{"formula": "Rb3Ca2Br7", "sg": "I4/mmm", "xc": "r2SCAN+rVV10", "magnetic moment [μB per atom]": 0.0}
{"formula": "NiRe2O8", "sg": "C2/m, no. 12", "xc": "r2SCAN+U+rVV10", "density [g/cm³]": 5.93, "energy above competing phases [meV/atom]": -98}